Simulation summary

tetragonal Lu<sub>5</sub>Si<sub>3</sub>O [I4/mcm] by r²SCAN → elastic constant (C11) 153 GPa, elastic constant (C12) 13.8 GPa, elastic constant (C13) 60.3 GPa, elastic constant (C33) 167 GPa, elastic constant (C44) 66.3 GPa, elastic constant (C66) 38.5 GPa